Crystal & Symmetry & Theory & Result \\
\hline
YAuSi & P63/mmc & r2SCAN & mean Bader basin volume (Y) 15.4 Å³; mean Bader basin volume (Au) 27.1 Å³; mean Bader basin volume (Si) 19.6 Å³ \\
Cs2SnP2Se6 & P21/c & r2SCAN+rVV10 & mean Bader charge (Cs) 0.82 e; mean Bader charge (Sn) 0.91 e; mean Bader charge (P) 0.44 e; mean Bader charge (Se) -0.57 e \\
Ni2Pd & Pnma & r2SCAN & net moment 0.62 μB per atom \\
Y3Rh2IrIn3 & P-62m & r2SCAN & mean Bader basin volume (Y) 15.6 Å³; mean Bader basin volume (Rh) 27.2 Å³; mean Bader basin volume (Ir) 25.6 Å³; mean Bader basin volume (In) 21.4 Å³ \\